First-principles data

At the DFT (PBEsol) level, InTi4NiSe8 (space group F-43m) (on the lattice of InCr4NiSe8) shows an avg. NN distance r<sub>NN</sub> of 2.406 Å and an average nearest-neighbor distance at the 6-coordinate Ti site of 2.559 Å. According to r2SCAN meta-GGA, a nanosheet of ordered Sn<sub>0.5</sub>Ge<sub>0.5</sub>Te<sub>2</sub> has an avg. NN distance r<sub>NN</sub> of 2.853 Å, a thickness d from the bottommost to the topmost atom of 3.521 Å, a cell parameter a of 3.947 Å, a unit cell dimension b of 6.987 Å and an average nearest-neighbor distance at the 3-coordinate Te site of 2.882 Å. According to r2SCAN meta-GGA, L10 NiPt (space group P4/mmm) (+3% shear strain between [001] and [100]) has an avg. NN distance r<sub>NN</sub> of 2.593 Å, a shortest Ni–neighbor distance in the first coordination shell of 2.593 Å and a longest Ni bond length in the first coordination shell of 2.707 Å. At the r2SCAN meta-GGA level, Rb<sub>3</sub>AuGe<sub>4</sub> (space group Pmmn, #59) (in the unit cell of Cs<sub>3</sub>AuGe<sub>4</sub>) shows an avg. NN distance r<sub>NN</sub> of 2.952 Å and an average nearest-neighbor distance at the 12-coordinate Rb site of 3.947 Å.